DFT results

r2SCAN+rVV10 predicts that Co5 cluster on Ru(0001) (lowest form found, unreacted with the surface) (remark: this method missed its lab check) has an E$_{b}$/n relative to isolated adatoms (positive = attractive) of 0.39 eV, a mean adsorption energy per atom relative to free atoms (positive = exothermic) of 4.41 eV and a fragmentation energy, N → 3 + 2 atoms, both fragments adsorbed of 0.95 eV.

transition-state theory on r2SCAN+rVV10 (no better than guessing on published processes) gives the initial uptake of HfCl4 after the inhibitor bis(dimethylamino)dimethylsilane (100 Pa; a layer with a one-molecule gap in each cell wherever it stays) on bare copper(111) versus amorphous SiO$_{2}$, OH coverage 4.1 nm⁻² (precursor at 10 Pa) (remark: this method missed its lab check on sticking probabilities; first steps on ideal surfaces, not a film's selectivity; one patch of a glass that a learned potential made; the limits are for a further step that takes 1 s or no time; the slab has a lower form; this approach missed its lab check on selectivity; uptake on SiO2 may be too high) a lower bound on log10 of the ratio of uptake rates, Cu(111) to SiO$_{2}$, at 150 °C of -2.9, a lower bound on log10 of the ratio of uptake rates, Cu(111) to SiO$_{2}$, at 250 °C of -5.0, a lower bound on log10 of the ratio of uptake rates, Cu(111) to SiO$_{2}$, at 350 °C of -6.1, an upper limit of log10 of the uptake rate on Cu(111) over that on SiO$_{2}$ at 150 °C of 0.1, an upper limit of log10 of the uptake rate on Cu(111) over that on SiO$_{2}$ at 250 °C of 0.5 and an upper limit of log10 of the uptake rate on Cu(111) over that on SiO$_{2}$ at 350 °C of 1.1.

HSE06 on r2SCAN geometries (VASP) gives In_Al at the ISF on the (111) plane in aluminum antimonide in F$\bar{4}$3m (charge 0) (remark: not checked against measurements) a segregation energy at the site closest to the fault plane (negative = bound) of -0.014 eV.

a collision-limit estimate on r2SCAN-D4//PBE0-D3(BJ) predicts that the gas-phase reaction AlMe2(OEt) → AlMe2 + OEt (remark: not checked against measurements) has a log10 of the upper-bound first-order rate constant (s⁻¹) in the high-pressure limit at 200 °C of -31.5, a log10 of the upper-bound first-order rate constant (s⁻¹) in the high-pressure limit at 300 °C of -22.6 and a log10 of the upper-bound first-order rate constant (s⁻¹) in the high-pressure limit at 400 °C of -16.4.

B3LYP-D4/C-PCM with no outer waters predicts that [BOF$_{3}$]2- (solvent: water) (tetrahedral, singlet) has a highest ν$_{harm}$ of 1212 cm⁻¹.

r2SCAN meta-GGA gives F interstitial in low-density amorphous InGaZnO$_{4}$ (4.75 g/cm³) (at a site where it rests at charge -1 as a fluoride ion, with F bonded to In at 2.09 Å, In at 2.26 Å, Fermi level at the conduction band minimum, against ½F2) (remark: a learned potential made the glass; not checked against measurements; one site in one model) a defect formation energy E^f[X^q] for q = -1 of -3.59 eV.

r2SCAN meta-GGA gives a free-standing (111) slab, 0.48 nm thick, of gold in Fm$\bar{3}$m (2 atomic layers, 300 K, current along [10-1]) (remark: not checked against measurements) a Sharvin conductance per width G$_{Sh}$/W at a Fermi-level offset of -0.2 eV of 5.70 G₀/nm, a Sharvin conductance per width G$_{Sh}$/W at a Fermi-level offset of -0.1 eV of 5.99 G₀/nm, a Sharvin conductance per width G$_{Sh}$/W at a Fermi-level offset of +0.1 eV of 6.16 G₀/nm and a Sharvin conductance per width G$_{Sh}$/W at a Fermi-level offset of +0.2 eV of 5.95 G₀/nm.

ωB97M-V//ωB97X-D3(BJ) gives the gas-phase ion-pair formation e⁻ + GaCl2(OPh) → GaCl2⁻ + OPh⁺ + e⁻ (remark: not checked against measurements) a thermochemical threshold E$_{th}$(0 K) of 8.32 eV.

optB88-vdW//rev-vdW-DF2 predicts that breakdown of Al(CH$_{3}$)$_{3}$ already adsorbed on molybdenum (321) into Al(CH$_{3}$)$_{2}$* and CH$_{3}$* (remark: the same calculation in rev-vdW-DF2 missed its lab check; no saddle was found on the path) has a barrier along the proposed path, relative to the adsorbed reactant of 0.04 eV and an E$_{max}$ of the proposed path vs. gas-phase reactant of -2.33 eV.

PBEsol on r2SCAN geometries gives Ru migration by the interstitial mechanism in Nb2N in P-31m (remark: not checked against measurements; a lower, disordered structure isn't counted) a migration energy in the (001) plane of 0.43 eV, a 3D migration barrier of 1.38 eV and an E$_{sol}$ of Ru at the highest saddle point (μ_Ru = E$_{bulk}$) of 6.51 eV.

rev-vdW-DF2 gives Sb(OEt)3 adsorbed on bare Cu(111) (coverage 0.67 per nm², intact) (remark: partly dissociated, with a bond stretched by over 18%) a min. d(Sb–Cu), adsorbate Sb to surface Cu of 2.51 Å.

HSE06 on r2SCAN geometries predicts that F-43m SiGe containing 7.3×10²⁰ cm⁻³ of Tl_Si defects (3.12% of Si sites) (ordered alloy, periodic array of neutral dopants, at the undoped r2SCAN lattice, no spin-orbit coupling) (remark: this method missed its lab check) has a calculated Δ(E$_{C}$ − E$_{V}$) of the pristine host with the same density p of jellium-compensated holes of -0.006 eV, a m*$_{opt}$ (undoped host + jellium, same hole concentration) of 0.321 m_0 and a bare plasma frequency ω$_{p}$ of the pristine host at equal hole density in a uniform neutralising background of 1.77 eV.

r2SCAN-D4//ωB97X-D3(BJ) predicts that the gas-phase dissociative ionization e⁻ + HfCpF → HfCp⁺ + F + 2 e⁻ (remark: not checked against measurements; a ground state's spin is unsure) has a thermochemical threshold E$_{th}$(0 K) of 12.92 eV.

r2SCAN+rVV10 gives monolayer puckered SnSe (free-standing) containing N_Se a stable charge state at midgap Fermi level of -1 e.

LAK on r2SCAN geometries predicts that a Ga atom (bonded to 4 O; 3.24 Å from the defect) at an O vacancy holding one H (charge +1; as H on metal; the missing O was bonded to 1 Ga and 3 Zn; nearest metals Zn at 1.7 Å, Zn at 1.8 Å, Zn at 2.6 Å, Ga at 3.2 Å and Ga at 3.2 Å) in a-GaZnO (Ga:Zn = 1:1) (remark: such values missed their lab check; a learned potential made the glass; includes a lasting rearrangement of the glass) has a ⁷¹Ga quadrupolar coupling constant C_Q of 18.7 MHz.

RPBE predicts that CaNi$_{2}$Si$_{2}$ in I4/mmm (remark: not checked against measurements) has a combined area of the spin-up and spin-down Fermi surfaces of 31.4 Å⁻², an average carrier speed at the Fermi level of 5.43 ×10⁵ m/s and an electronic density of states at the Fermi energy, N(E$_{F}$) of 0.595 states/(eV atom).